TaSiC2 (Pmm2) | DFT-PBE (remark: doubtful: it includes the strain energy of another functional's geometry) | E_form 0.44 eV atom⁻¹
LaFe3B4O12 (R32) | DFT-PBEsol (remark: not the ground state) | E_form -2.15 eV atom⁻¹
Mg4SSe3 (R3m) | DFT-PBE | E_form -1.29 eV atom⁻¹
Al2InP3 (P3m1) | DFT-PBEsol | E_form -0.43 eV atom⁻¹
TiZr3O8 (C222) | DFT-r2SCAN (remark: doubtful: it includes the strain energy of another functional's geometry) | E_form -3.63 eV atom⁻¹
IrCuPt (F-43m) | PET-OMat-S (machine-learned potential) | E_form 0.56 eV atom⁻¹
GaFe2As (P2_1) | optB88-vdW (remark: doubtful: it includes the strain energy of another functional's geometry) | E_form 0.12 eV atom⁻¹
WZrSiN (R3m) | DFT-PBEsol (remark: doubtful: it includes the strain energy of another functional's geometry) | E_form -0.56 eV atom⁻¹